First-principles data

YInCO (R-3m) was studied in SevenNet-0 (machine-learned potential), where its lowest Γ-point phonon frequency excluding acoustic modes (imaginary reported as negative) equals 45.57 cm^-1.

Within r2SCAN+rVV10, C10H10Br2O2 (Cc) is found to have a hole effective mass (harmonic mean over directions) of 3.388 m₀.

Within HSEsol, Ti2ReS3Se3 (Cm) (on the lattice of Hf2ReS3Se3) is found to have a calculated electronic band gap of 0.00 eV.

Within DFT (PBEsol), the titanium cobalt silicide TiCoSi (P-62m) ((10-10) in-plane biaxial strain of -4.5%, no out-of-plane cell relaxation) is found to have an electronic DOS in a window of about ±0.2 eV centered on the Fermi energy of 0.728 states/eV per atom, an elastic strain energy of 90.05 meV atom⁻¹ and an average in-plane normal stress (+ tensile, − compressive) of -26.93 GPa.

C2H12Ga2N2 (P2_1/c) (at 2 GPa) was studied in HSE06+D3, where its lattice constant a equals 4.844 Å, its b equals 6.948 Å, its lattice parameter c equals 9.956 Å, its density ρ equals 2.235 g cm⁻³, its mean distance to the closest neighbouring atom equals 1.226 Å and its minimum first-shell distance around N equals 1.019 Å.

NaLiGeTeO6 (R3) was studied in PBE0, where its calculated direct gap E_g,dir equals 6.134 eV.

ordered Sn0.25Ge0.5Si0.25O2 (Cmmm) (uniaxial [010] strain of -1.6%) was studied in DFT (r2SCAN), where its calculated direct gap E_g,dir equals 2.697 eV.

AlBPSb (Pm) ((001)-plane biaxial strain: -2%) was studied in DFT (r2SCAN), where its volume per atom equals 18.8 Å3/atom.

UNCl (P4/nmm) (+2% uniaxial strain along [001]) was studied in DFT (PBEsol), where its ⟨ε_⊥⟩ equals -0.403 %.

MgHgZn4Te6 (P3m1) was studied in PET-OMat-S+D3(BJ) (machine-learned potential) (remark: without LO-TO splitting), where its highest-frequency Γ mode without LO–TO splitting equals 290 cm^-1.

Within SCAN, Mn2B (I4/mcm) (-1.5% uniaxial strain along [100]) is found to have an electronic DOS in a window of about ±0.2 eV centered on the Fermi energy of 0.790 states/eV per atom.

Within hybrid DFT (HSE06), K2FeFCl4 (P4/mmm) (remark: not the ground state) is found to have a highest spin moment of any atom of 4.199 Bohr magnetons and a median optical excitation energy of 11.73 eV.